Sc on the Al site in Al₇BN₈ (Cm) (an ordered alloy, on the 4b site with 4 N neighbours at a mean 1.90 Å) was studied in HSE (remark: a charge may not be stable; a further charge may be stable), where its maximum stable charge state equals 2 e.
Si at an interstitial site in magnesium aluminum oxide spinel (Fd-3m) was studied in r²SCAN with HSE06 band edges (remark: a lower state may be missing; the guest may have taken a host atom's site), where its maximum stable charge state equals 4 e.
Within DD-RSH-CAM, Ni at an interstitial site in cubic cadmium(II) sulfide (F-43m) (remark: a lower state may be missing; a further charge may be stable; this method missed its lab check) is found to have a maximum stable charge state of 2 e and a minimum stable charge state of 0.00 e.
Interstitial Mn in GaAl7N8 (Cm) (an ordered alloy) was studied in DD-RSH-CAM (remark: a lower state may be missing; a charge may not be stable; this method missed its lab check), where its maximum stable charge state equals 4 e.
Within r²SCAN+rVV10 with HSE06 band edges, Fe on Bi's site in BiSbTe3 (P2/m) (an ordered alloy) (remark: this method missed its lab check) is found to have a maximum stable charge state of 0.00 e and a minimum stable charge state of -1 e.
Within HSE, Mo-substitutional La in freestanding ML 2H-MoSe₂ (remark: a further charge may be stable) is found to have a highest stable charge state of 0.00 e and a lowest stable charge state of -2 e.
Within HSE, Hf on the Ga site in ordered Ga₀.₅Al₀.₅Sb (P-4m2) (an ordered alloy) (remark: this method missed its lab check) is found to have a maximum stable charge state of 1 e and a minimum stable charge state of 0.00 e.
Mo at an interstitial site in rock-salt lead(II) selenide was studied in r²SCAN+rVV10 with HSE06 band edges (remark: a lower state may be missing; a further charge may be stable; this method missed its lab check), where its maximum stable charge state equals 4 e and its minimum stable charge state equals 1 e.
a vacancy of Mo beside O on Te's site in free-standing monolayer 2H-MoTe2 was studied in dielectric-dependent range-separated hybrid r²SCAN (remark: a charge is only barely stable), where its highest stable charge state equals 1 e and its lowest stable charge state equals -2 e.
Sn on the Zn site in ordered Mg₀.₅Zn₀.₅Se (P-4m2) (an ordered alloy) was studied in r²SCAN+rVV10 with HSE06 band edges, where its maximum stable charge state equals 2 e and its minimum stable charge state equals 0.00 e.
In on the Zr site in ordered Hf₀.₅Zr₀.₅O₂ (P-1) (an ordered alloy) was studied in HSE (remark: a charge may not be stable; a further charge may be stable; not checked against measurements), where its maximum stable charge state equals 1 e.
Ir on the Ge site in ordered GeSe₀.₇₅S₀.₂₅ (P-1) (an ordered alloy, on the 2i site with 1 S + 2 Se neighbours at a mean 2.53 Å) was studied in DD-RSH-CAM, where its maximum stable charge state equals 1 e.
Li on the Sb site in stibnite (antimony(III) sulfide) (on the 4c site with 6 S neighbours at a mean 2.84 Å) was studied in DD-RSH-CAM (remark: a further charge may be stable; a lower state may be missing), where its maximum stable charge state equals 0.00 e and its minimum stable charge state equals -2 e.
Within r²SCAN with HSE06 band edges, Pd on the Y site in YAl₃N₄ (Cm) (an ordered alloy) (remark: a charge may not be stable; the carriers may be the host's own) is found to have a maximum stable charge state of 3 e.
Interstitial Si in InAl3As4 (P-43m) (an ordered alloy) was studied in HSE (remark: a lower state may be missing; the guest may have taken a host atom's site; a further charge may be stable; this method missed its lab check), where its maximum stable charge state equals 4 e.
Within r²SCAN with HSE06 band edges, Bi on Ge's site in alpha-quartz GeO2 (P3121) (remark: this method missed its lab check) is found to have a maximum stable charge state of 1 e and a minimum stable charge state of -1 e.